Simulation summary

In experiments on SbTaO4 (stibiotantalite, Pna21), the refractive index is 2.37 (at 589 nm, least principal value).
Task: estimate the DFT (PBEsol) result for SbTaO4 [Pc].
Answer: relative permittivity ε_r (electronic contribution, averaged over directions) 6.362 and direction-averaged n(0) 2.522

Task: estimate the DFT (PBEsol) result for Na2TaNbO6 [P4/mmm].
Answer: relative permittivity ε_r (electronic contribution, averaged over directions) 5.704 and direction-averaged n(0) 2.388

Task: estimate the RPBE result for the scandium indium gallium nitride ScInGaN3 [P3m1].
Answer: relative permittivity ε_r (electronic contribution, averaged over directions) 9.185

Task: estimate the DFT (PBEsol) result for Al4PAs3 [I-42m].
Answer: relative permittivity ε_r (electronic contribution, averaged over directions) 9.221 and direction-averaged n(0) 3.037

Q: What does DFT (PBEsol) give for B4SbP3 [P-43m] (remark: doubtful)?
A: The relative permittivity ε_r (electronic contribution, averaged over directions) is 10.33 and the direction-averaged n(0) is 3.215.

Q: What does DFT (PBEsol) give for Au3PS3 [R3c]?
A: The relative permittivity ε_r (electronic contribution, averaged over directions) is 10.51 and the direction-averaged n(0) is 3.241.

Task: estimate the DFT (PBE) result for the sodium lithium oxide Na5Li3O4 [P-43m].
Answer: relative permittivity ε_r (electronic contribution, averaged over directions) 3.086, direction-averaged n(0) 1.757 and signed birefringence (n_ε − n_ω) 0.000

Q: What does BLYP give for NaLiCl2 [P4/mmm]?
A: The relative permittivity ε_r (electronic contribution, averaged over directions) is 2.669, the direction-averaged n(0) is 1.634 and the signed birefringence (n_ε − n_ω) is 0.000.

Q: What does DFT (PBE) give for the indium gallium aluminum phosphide InGaAlP3 [P3m1] (remark: doubtful)?
A: The relative permittivity ε_r (electronic contribution, averaged over directions) is 10.02 and the direction-averaged n(0) is 3.166.

Q: What does DFT (PBEsol) give for the magnesium zinc fluoride MgZn3F8 [Immm]?
A: The relative permittivity ε_r (electronic contribution, averaged over directions) is 2.410 and the direction-averaged n(0) is 1.552.

Task: estimate the r2SCAN meta-GGA result for the sodium niobium oxide NaNbO3 [C2/c].
Answer: relative permittivity ε_r (electronic contribution, averaged over directions) 3.629 and direction-averaged n(0) 1.905

Q: What does DFT (PBEsol) give for ScInAl2O6 [R3]?
A: The relative permittivity ε_r (electronic contribution, averaged over directions) is 4.214, the direction-averaged n(0) is 2.053 and the signed birefringence (n_ε − n_ω) is -0.071.

Q: What does r²SCAN+D3(BJ) give for the cadmium magnesium telluride CdMg3Te4 [Pm]?
A: The relative permittivity ε_r (electronic contribution, averaged over directions) is 5.458 and the direction-averaged n(0) is 2.336.

Task: estimate the DFT (PBE) result for Al2In2P3As [Pmm2] (remark: doubtful).
Answer: relative permittivity ε_r (electronic contribution, averaged over directions) 9.984 and direction-averaged n(0) 3.160

Task: estimate the DFT (PBEsol) result for the strontium barium lead fluoride SrBaPbF6 [P3m1].
Answer: relative permittivity ε_r (electronic contribution, averaged over directions) 2.689, direction-averaged n(0) 1.640 and signed birefringence (n_ε − n_ω) -0.018

Q: What does PBE+D3(BJ) give for BiAsF10 [P4/m]?
A: The relative permittivity ε_r (electronic contribution, averaged over directions) is 2.401, the direction-averaged n(0) is 1.550 and the signed birefringence (n_ε − n_ω) is 0.076.

Task: estimate the DFT (PBEsol) result for the scandium gallium aluminum nitride Sc2GaAl3N6 [C2/m].
Answer: relative permittivity ε_r (electronic contribution, averaged over directions) 7.533

Task: estimate the DFT (PBE) result for Al5GaAsP5 [Pmm2].
Answer: relative permittivity ε_r (electronic contribution, averaged over directions) 8.766 and direction-averaged n(0) 2.961

When LiH (Fm-3m) is measured, the electronic permittivity is 3.6 (table mostly at 300 K).
Q: What does r²SCAN+D3(BJ)-ATM give for LiH [Fm-3m]?
A: The relative permittivity ε_r (electronic contribution, averaged over directions) is 3.939.

Q: What does DFT (PBEsol) give for γ-Ge3N4?
A: The relative permittivity ε_r (electronic contribution, averaged over directions) is 7.066.

Task: estimate the DFT (PBE) result for CsK3Ag2Bi2 [Pm] (remark: doubtful).
Answer: relative permittivity ε_r (electronic contribution, averaged over directions) 8.436 and direction-averaged n(0) 2.905

Task: estimate the DFT (PBE) result for TiGe2O6 [C222].
Answer: relative permittivity ε_r (electronic contribution, averaged over directions) 2.973 and direction-averaged n(0) 1.724

Q: What does r2SCAN meta-GGA give for the hafnium zirconium tin oxide HfZrSn2O8 [Pmm2]?
A: The relative permittivity ε_r (electronic contribution, averaged over directions) is 2.873 and the direction-averaged n(0) is 1.695.

Q: What does DFT (PBE) give for ScLaAs2O8 [I-4m2]?
A: The relative permittivity ε_r (electronic contribution, averaged over directions) is 3.938, the direction-averaged n(0) is 1.984 and the signed birefringence (n_ε − n_ω) is 0.169.